monoclinic Ga₂Si₂O₇ [P2₁/c] | hybrid DFT (HSE06) | volume 11.0 Å³/atom
rhombohedral WTl₃O₃F₃ [R3] | hybrid DFT (HSE06) (remark: doubtful: it relaxed to a cell whose proportions differ from the given one's by over 8%) | volume 19.5 Å³/atom
ScZrPtPd, (110) film, about 9 Å thick | DFT (LDA) | density of states within about 0.2 eV of the Fermi level 0.949 states/eV per atom
GaAlS2Se [Cm], neutral Al vacancy, 30-atom cell | PBE0 (remark: doubtful) | net spin moment of the cell 0.500 μB | largest spin moment on one atom 0.139 μB
In5P4Sb [Imm2] | DFT (r2SCAN) | theoretical smallest direct gap 0.301 eV
CaPdCuZn [R3m], (11-20) surface, 6.4 Å film | DFT-PBEsol | surface energy 1.14 J/m2
monoclinic Sn₃Ge₅Se₈ [Cm] | PBE0 | theoretical band gap 2.03 eV
monoclinic RuAsP [P2/m] | HISS | theoretical widest gap near the Fermi level 0.913 eV | theoretical gap between filled and empty levels 0.913 eV [experimental value: RuAsP (phase not stated): optical gap 0.8 eV (298 K, approximate, sintered powder, diffuse reflectance)]